a-InGaZnO4 (cooling rate 3 K/ps), O atom (bonded to 1 In and 2 Ga; 3.75 Å from the defect) at an O vacancy (charge +2; the missing O was bonded to 1 Ga and 2 Zn; nearest metals Ga at 2.0 Å, Zn at 2.1 Å, Zn at 2.7 Å, Ga at 3.1 Å and Ga at 3.1 Å); LAK on r2SCAN geometries (remark: such values missed their lab check; a learned potential made the glass; the structure isn't a minimum in HSE06; includes a lasting rearrangement of the glass); nuclear quadrupole coupling constant C_Q of ¹⁷O 3.85 MHz